We ran DFT-HSE06 on a Sn-for-Sc substitution (site 2 of 3) in ordered Sc0.75In0.25N [Pmmn] (1 in 12) and found that its substitution energy is 5.57 eV. When the (100) face of SrMg2In6 intermetallic [Immm] (8.9 Å film) is calculated with r²SCAN+SOC, the work function is 3.85 eV. When a neutral La vacancy (site 2 of 2) in La3Rh9B2Ge [P-3m1] (30-atom cell) is calculated with DFT-r2SCAN, the density of states within about 0.4 eV of the Fermi level is 0.704 states/eV per atom. When Cd2Mg2SSe3 [Cm] is calculated with DFT-HSE06, the volume is 26.7 Å³/atom.